Simulation summary

## dissociation of adsorbed BF into adsorbed B and F on Ir(100)
rev-vdW-DF2 results
B–F distance in the transition state, breaking bond: 2.10 Å
absolute value of the transition-state imaginary frequency, frozen slab: 220 1/cm
net Bader charge on the adsorbate in the activated complex: -0.22 e
ΔZPE‡ (forward): -0.03 eV